V2Ir9Ni [No. 123], neutral nickel vacancy, 48-atom cell, μ_i = μ_i(pure element) | mBEEF (remark: doubtful: it includes the strain energy of another functional's geometry) | ΔE_f 2.0 eV
HfZrS2Se2 [P2/m], neutral Hf interstitial, 24-atom cell, from the pure elements | PET-OMAD-S+D3(BJ) (machine-learned potential) | ΔE_f -1.8 eV
ordered In0.875Al0.125As [No. 119], neutral indium vacancy (site 1 of 3), 32-atom cell, μ_i = μ_i(pure element) | DFT (r2SCAN) (remark: doubtful: it includes the strain energy of another functional's geometry) | ΔE_f 3.8 eV
Ca2SnS4 [No. 55], neutral tin vacancy, 28-atom cell, μ_i = μ_i(pure element) | hybrid DFT (HSE06) (remark: doubtful: it includes the strain energy of another functional's geometry) | ΔE_f 6.8 eV
Ca2ScPt7P3 [No. 119], neutral native scandium interstitial, 26-atom cell, μ_i = μ_i(pure element) | DFT (PBEsol) | ΔE_f -0.3 eV
MgTi2FeIr2Ga2 [No. 115], neutral iron-on-magnesium antisite, 32-atom cell, μ_i = μ_i(pure element) | DFT (r2SCAN) | ΔE_f 0.3 eV
Ba3Ti4O9 [No. 166], neutral titanium vacancy (site 2 of 2), 32-atom cell, μ_i = μ_i(pure element) | MACE-MPA-0 (machine-learned potential) | ΔE_f 1.6 eV
La4Ag2O [No. 139], neutral interstitial hydrogen, 35-atom cell, μ_i = μ_i(pure element) | DFT (r2SCAN) | ΔE_f -0.6 eV
W3Ti5Si8 [No. 25], neutral silicon vacancy (site 2 of 4), 32-atom cell, μ_i = μ_i(pure element) | BEEF-vdW (remark: doubtful: it includes the strain energy of another functional's geometry) | ΔE_f 2.5 eV
NbTi5C6 [P-3m1], neutral O interstitial, 48-atom cell, from the pure elements | r2SCAN+D3(BJ) (remark: doubtful: it includes the strain energy of another functional's geometry) | ΔE_f 2.0 eV
Hf2V3Co [No. 166], neutral hafnium-on-vanadium antisite, 24-atom cell, μ_i = μ_i(pure element) | rev-vdW-DF2 (remark: doubtful: it includes the strain energy of another functional's geometry) | ΔE_f 0.8 eV
Zn6SeTe5 [Pm], neutral Te vacancy (site 4 of 5), 24-atom cell, from the pure elements | PET-OMAD-S (machine-learned potential) | ΔE_f 3.2 eV
BaPdTe [No. 194], neutral barium vacancy, 24-atom cell, μ_i = μ_i(pure element) | LAK (remark: doubtful: it includes the strain energy of another functional's geometry) | ΔE_f 3.2 eV
InGa4AlSb6 [No. 8], neutral antimony vacancy (site 4 of 4), 36-atom cell, μ_i = μ_i(pure element) | BLYP (remark: doubtful: it includes the strain energy of another functional's geometry) | ΔE_f 1.5 eV
CaTaNO2 [No. 140], neutral calcium-on-tantalum antisite, 40-atom cell, μ_i = μ_i(pure element) | DFT (PBEsol) | ΔE_f 6.4 eV
FeRh2Co [I-4m2], neutral Rh vacancy (site 2 of 2), 32-atom cell, from the pure elements | MACE-MPA-0 (machine-learned potential) | ΔE_f 1.8 eV